First-principles data

crystal  functional  remark  result
a single Mo adatom on two layers of pseudomorphic Ru on Ir(111)  RPBE  the same calculation in r2SCAN+rVV10 missed its lab check on metal adatoms; the added element's arrangement is assumed  adatom binding energy relative to the free atom (negative = bound) -4.789 eV
the gas-phase dissociative electron attachment e⁻ + PbCl3 → PbCl2⁻ + Cl  CCSD(T)//ωB97X-D3(BJ)  not checked against measurements  thermochemical reaction threshold ΔE(0 K) -0.79 eV